Compound, System, Functional, Remark, Change in zero-point energy on reaction [eV]
Si(001) 2×1 surface without co-adsorbates, "reaction In(CH3)2* → InCH3* + CH3* (decomposition of an adsorbed fragment; the group's CH3 moves to a surface Si atom that is three or more bonds from its site, and its In atom bonds to a surface Si atom that is two bonds from its site) at the two atoms of one dimer (Si-In(CH3)2 and Si-CH3), surface supercell of 2.36 nm²", r2SCAN+rVV10, the path was followed in a higher electronic state; the surface rearranged as it relaxed, 0.04